Simulation summary

| Compound | Space group | Method | Result |
|---|---|---|---|
| O6OsPb2Sc | No. 12 | r2SCAN+rVV10 | theoretical Eg (direct) 0.99 eV |
| Hf2NbO8Y | No. 8 | r²SCAN | theoretical Eg (direct) 3.88 eV |
| POF3 | P-3m1 | HSE06 | theoretical Eg (direct) 8.14 eV |
| Cu2O5Y2 | No. 33 | HSE06 | theoretical Eg (direct) 3.63 eV |
| BaCdO4Rb4 | No. 36 | r²SCAN | theoretical Eg (direct) 1.78 eV |
| LiAlSiS4 | I-4 | HSE06 | theoretical Eg (direct) 4.70 eV; crystal density 2.11 g cm⁻³; energy relative to the most stable decomposition products 18 meV per atom |
| SrAcCuH6 | C2 | r2SCANh | theoretical Eg (direct) 2.45 eV; crystal density 4.94 g cm⁻³; energy relative to the most stable decomposition products 112 meV per atom |
| BeF6Li2Sr | No. 22 | HSE06 | theoretical Eg (direct) 9.33 eV; crystal density 2.97 g cm⁻³; energy relative to the most stable decomposition products 105 meV per atom |